DFT results

compound  symmetry  case  functional  result
HfSTe  -  sheet  r²SCAN  electron effective mass m* 0.70 m_e
tetragonal BaAu$_2$ZnIn  I$\bar{4}$m2  -  PET-OMat-S (machine-learned potential)  bulk modulus B$_0$ 52 GPa